{"compound": "MgZnO2", "space_group": "R-3m", "method": "SevenNet-0 (machine-learned potential)", "energy relative to the Cm phase [meV/atom]": 33.04}
{"compound": "CrCS", "space_group": "Pmn21", "method": "LDA", "mean density of states in a window of roughly ±0.2 eV centred on EF [states/eV per atom]": 0.635}
{"compound": "Hf2VNiSi4", "space_group": "Pm", "method": "PET-OMat-S (machine-learned potential)", "volume per atom [A^3/atom]": 15.7}
{"compound": "Mn3CoSi4", "space_group": "R3", "method": "vdW-DF-cx", "calculated energy band gap [eV]": 0.00}
{"compound": "CrH2", "space_group": "Fm-3m", "method": "PBEsol", "remark": "not the ground state", "net spin moment [μB per atom]": 0.25}
{"compound": "MoPAs", "space_group": "Cm", "method": "SevenNet-0 (machine-learned potential)", "volume per atom [A^3/atom]": 15.9}
{"compound": "Cu2ScAl3O8", "space_group": "R-3m", "method": "MACE-MPA-0 (machine-learned potential)", "G_VRH [GPa]": 69.29, "VRH Young's modulus [GPa]": 182.0, "c11 [GPa]": 265.0, "c12 [GPa]": 113.9, "c13 [GPa]": 99.57, "c33 [GPa]": 310.1}
{"compound": "SrMg2P2", "space_group": "P-3m1", "method": "r2SCAN", "G_VRH [GPa]": 45.22, "VRH Young's modulus [GPa]": 108.0, "c11 [GPa]": 119.5, "c12 [GPa]": 34.21, "c13 [GPa]": 28.36}
{"compound": "MnCo2Pt", "space_group": "Pmm2", "method": "PET-OMat-S (machine-learned potential)", "remark": "without LO-TO splitting", "top zone-centre optical mode [cm^-1]": 236}
{"compound": "K2TiO3", "space_group": "Immm", "method": "MACE-MPA-0 (machine-learned potential)", "remark": "without LO-TO splitting", "top zone-centre optical mode [cm^-1]": 576}
{"compound": "MnCu4Ni3O8", "space_group": "R-3m", "method": "PBE+U", "formation energy per atom [eV atom⁻¹]": -1.06}
{"compound": "FeCo3", "space_group": "Pm-3m", "method": "PBE", "mean density of states in a window of roughly ±0.2 eV centred on EF [states/eV per atom]": 1.019, "spin polarization around the Fermi energy [%]": -68.16, "G_VRH [GPa]": 86.59, "VRH Young's modulus [GPa]": 227.4, "c11 [GPa]": 264.9, "c12 [GPa]": 171.6}
{"compound": "B2AsSb", "space_group": "R3m", "system": "+2% [0001] uniaxial strain, lateral dimensions fixed", "method": "PBEsol", "average distance from each atom to its closest neighbor [Å]": 2.131, "shortest bond length from Sb to its first coordination sphere [Å]": 2.206, "largest Sb–ligand distance in the first coordination shell [Å]": 2.303}
{"compound": "InAlN2", "space_group": "R3m", "system": "constrained to the InGaN2 lattice", "method": "LDA", "harmonic mean of the directional hole effective masses [m0]": 0.300}
{"compound": "NaCl-type BaS", "system": "+2% uniaxial strain parallel to [110]", "method": "PW91", "strain energy [meV/atom]": 2.223, "σ (uniaxial, tension positive) [GPa]": 1.091}
{"compound": "cubic KCdF3", "space_group": "Pm-3m", "method": "WC", "G_VRH [GPa]": 21.91, "VRH Young's modulus [GPa]": 58.76, "c11 [GPa]": 119.3, "c12 [GPa]": 32.59, "c44 [GPa]": 13.36}
{"compound": "FePtNi6", "space_group": "Fm-3m", "system": "-1% biaxial strain in the (111) plane", "method": "MACE-MPA-0 (machine-learned potential)", "strain energy [meV/atom]": 3.333, "mean in-plane stress σ∥ (positive = tensile) [GPa]": -4.655}
{"compound": "Ga5P2As2Sb", "space_group": "R3m", "method": "MACE-MPA-0+D3(BJ) (machine-learned potential)", "lowest optical phonon frequency at Γ (imaginary shown as negative) [cm^-1]": 39.06}
{"compound": "LiAgO", "space_group": "I4/mmm", "system": "relaxed from I-4m2", "method": "HSEsol", "calculated energy band gap [eV]": 2.29}
{"compound": "Pt3NiAl4", "space_group": "R3", "system": "(0001)-plane biaxial strain: +1%, cell clamped out of plane", "method": "PET-OMAD-S (machine-learned potential)", "remark": "without LO-TO splitting", "top zone-centre optical mode [cm^-1]": 347}
{"compound": "Sc3InN4", "space_group": "C2/m", "system": "(001) in-plane biaxial strain of +2.25%", "method": "r2SCAN", "me* [m0]": 0.53}
{"compound": "KInH2S2", "space_group": "Pm", "method": "PBEsol", "formation energy per atom [eV atom⁻¹]": -0.45}
{"compound": "NbPt2", "space_group": "Immm", "system": "on the lattice of VPt2", "method": "PBEsol", "remark": "without LO-TO splitting", "top zone-centre optical mode [cm^-1]": 251}
{"compound": "SnSi5C6", "space_group": "P3m1", "method": "GFN1-xTB (tight binding)", "volume per atom [A^3/atom]": 11.6}